The reaction NH2* + aniline → NHPh* + NH3 (surface group's replacement) on (0001) face of β-Si3N4 bearing 6.0 NH2 and 6.0 NH per 100 Å² (1.50 nm² cell) was studied in HSE06-D3(BJ)//r2SCAN+rVV10 (remark: not checked against measurements), where its barrier height ΔE‡ referenced to the adsorbed reactant state equals 2.18 eV, its transition state energy E_TS referenced to the non-interacting reactants equals 1.54 eV, its backward activation energy from the adsorbed product complex equals 1.67 eV and its overall activation energy (maximum energy increase from any state to any later state, including desorption) equals 2.18 eV. The reaction O-H* + O-Ta(NMe2)4* → (O)2Ta(NMe2)3* + HNMe2 (later ligand exchange; following O-H* + Ta(NMe2)5 → O-Ta(NMe2)4* + HNMe2; the grafted Ta is bonded to one O of the surface) on SiO2(101) (α-cristobalite, 4.9 single silanols/nm²) (1.63 nm² cell) was studied in RPBE//r2SCAN+rVV10 (remark: r2SCAN+rVV10 missed its lab check on barriers), where its highest minimum-to-saddle barrier equals 0.63 eV, its reverse barrier, largest rise from a minimum to a saddle equals 1.26 eV and its overall activation energy (maximum energy increase from any state to any later state, including desorption) equals 0.63 eV. The reaction Si-H* + La(iPrCp)3 → Si-La(iPrCp)2* + iPrCpH (ligand exchange on a hydrogen-ended surface) on hydrogen-passivated Si(100)-2×1 surface with one H bonded to each dimer Si atom (1.18 nm² cell) was studied in r2SCAN+rVV10 (remark: not checked against measurements; crowded by its periodic images), where its barrier height ΔE‡ referenced to the adsorbed reactant state equals 1.21 eV, its transition state energy E_TS referenced to the non-interacting reactants equals 0.23 eV and its backward activation energy from the adsorbed product complex equals 0.09 eV.